Within r2SCAN on HSE06 geometries, Pt at the Al position (Pt_Al) in α-aluminum oxide (charge +2, spin 1/2, about C1 symmetry, nucleus: O with 3 Al at 1.89 to 2.18 Å and 1 Pt at 1.90 Å, 1.9 Å from the atom with the most spin) is found to have a ¹⁷O quadrupole coupling constant of 5.39 MHz and an atomic spin population (Voronoi partitioning) of 0.267 electrons.